Simulation summary

VASP (PBE, one k-point) predicts that Te in 2 µm of silicon, doped to 5e14 cm⁻³ has an Et − Ev of the first level of 0.506 eV, an EC − ET of the last level of 0.382 eV and a base-10 logarithm of the dark current density of -16.5 A/cm².